Calculated properties

crystal, space group, theory, result
C14H11NO3, P21, r2SCAN+rVV10, density of states effective mass for electrons 12 m₀; effective density of states for electrons at room temperature 1.1e+21 cm^-3; spacing of the two lowest CBs 0.09 eV; effective mass of holes 11 m₀; density-of-states mass md* for holes 7.9 m₀; valence band effective density of states Nv at room temperature 5.6e+20 cm^-3
CaTiN2, Pmmn, r²SCAN, density of states effective mass for electrons 1.2 m₀; effective density of states for electrons at room temperature 3.1e+19 cm^-3; spacing of the two lowest CBs 1.72 eV; effective mass of holes 0.65 m₀; density-of-states mass md* for holes 0.68 m₀; valence band effective density of states Nv at room temperature 1.4e+19 cm^-3
PuBrF2, Cmcm, r²SCAN, density of states effective mass for electrons 13 m₀; effective density of states for electrons at room temperature 1.2e+21 cm^-3; energy offset of the next same-spin conduction band 0.00 eV; energy of the opposite-spin conduction band minimum above the CBM 1.65 eV; effective mass of holes 30 m₀; density-of-states mass md* for holes 15 m₀
Cs2NdNpO6, Fm-3m, r²SCAN, density of states effective mass for electrons 45 m₀; effective density of states for electrons at room temperature 7.7e+21 cm^-3; spacing of the two lowest CBs 0.75 eV; effective mass of holes 2.9 m₀; density-of-states mass md* for holes 10 m₀; valence band effective density of states Nv at room temperature 8.3e+20 cm^-3
PuH2Cl, R-3m, r2SCAN+rVV10, density of states effective mass for electrons 34 m₀; effective density of states for electrons at room temperature 4.9e+21 cm^-3; energy offset of the next same-spin conduction band 0.01 eV; effective mass of holes 9.5 m₀; density-of-states mass md* for holes 15 m₀; valence band effective density of states Nv at room temperature 1.4e+21 cm^-3
CeNiBr6, P-31m, r2SCAN+U+rVV10, density of states effective mass for electrons 38 m₀; effective density of states for electrons at room temperature 5.8e+21 cm^-3; energy offset of the next same-spin conduction band 0.00 eV; effective mass of holes 2.0 m₀; density-of-states mass md* for holes 2.8 m₀; valence band effective density of states Nv at room temperature 1.2e+20 cm^-3
Li2Cr2TiS6, C2/m, r²SCAN, density of states effective mass for electrons 5.3 m₀; effective density of states for electrons at room temperature 3.1e+20 cm^-3; energy offset of the next same-spin conduction band 0.00 eV; effective mass of holes 1.0 m₀; density-of-states mass md* for holes 2.2 m₀; valence band effective density of states Nv at room temperature 8.2e+19 cm^-3
CsLiMgS2, C2/m, r2SCAN+rVV10, density of states effective mass for electrons 0.42 m₀; effective density of states for electrons at room temperature 6.7e+18 cm^-3; spacing of the two lowest CBs 0.58 eV; effective mass of holes 3.0 m₀; density-of-states mass md* for holes 6.9 m₀; valence band effective density of states Nv at room temperature 4.5e+20 cm^-3
Li2CeAcTe4, P2/m, r2SCAN+rVV10, density of states effective mass for electrons 3.8 m₀; effective density of states for electrons at room temperature 1.9e+20 cm^-3; energy offset of the next same-spin conduction band 0.00 eV; density-of-states mass md* for holes 27 m₀; valence band effective density of states Nv at room temperature 3.4e+21 cm^-3; energy separation to the next valence band of the same spin 0.54 eV
Tl4Tb3TmS8, R-3m, r2SCAN+rVV10, density of states effective mass for electrons 1.9 m₀; effective density of states for electrons at room temperature 6.5e+19 cm^-3; spacing of the two lowest CBs 0.00 eV; effective mass of holes 0.36 m₀; density-of-states mass md* for holes 0.40 m₀; valence band effective density of states Nv at room temperature 6.4e+18 cm^-3
RbPm(SeO4)2, P-3, r²SCAN, density of states effective mass for electrons 0.60 m₀; effective density of states for electrons at room temperature 1.2e+19 cm^-3; spacing of the two lowest CBs 1.20 eV; effective mass of holes 7.4 m₀; density-of-states mass md* for holes 13 m₀; valence band effective density of states Nv at room temperature 1.2e+21 cm^-3
RbTl2WF6, C2/m, r2SCAN+U, density of states effective mass for electrons 0.38 m₀; effective density of states for electrons at room temperature 6e+18 cm^-3; energy offset of the next same-spin conduction band 1.54 eV; energy of the opposite-spin conduction band minimum above the CBM 0.07 eV; effective mass of holes 20 m₀; density-of-states mass md* for holes 11 m₀
PtS2Cl8, P21/c, r2SCAN+rVV10, density of states effective mass for electrons 3.2 m₀; effective density of states for electrons at room temperature 1.4e+20 cm^-3; spacing of the two lowest CBs 0.00 eV; effective mass of holes 3.2 m₀; density-of-states mass md* for holes 7.7 m₀; valence band effective density of states Nv at room temperature 5.4e+20 cm^-3
Li4P2O7, C2/c, r²SCAN, density of states effective mass for electrons 0.62 m₀; effective density of states for electrons at room temperature 1.2e+19 cm^-3; spacing of the two lowest CBs 1.53 eV; effective mass of holes 12 m₀; density-of-states mass md* for holes 17 m₀; valence band effective density of states Nv at room temperature 1.7e+21 cm^-3
MnF4, I41md, r2SCAN+U, density of states effective mass for electrons 4.9 m₀; effective density of states for electrons at room temperature 2.7e+20 cm^-3; energy offset of the next same-spin conduction band 0.05 eV; energy of the opposite-spin conduction band minimum above the CBM 1.11 eV; effective mass of holes 7.3 m₀; density-of-states mass md* for holes 4.1 m₀
Cs4PtTe, P4/mmm, r²SCAN, density of states effective mass for electrons 0.45 m₀; effective density of states for electrons at room temperature 7.7e+18 cm^-3; spacing of the two lowest CBs 1.00 eV; effective mass of holes 9.6 m₀; density-of-states mass md* for holes 14 m₀; valence band effective density of states Nv at room temperature 1.3e+21 cm^-3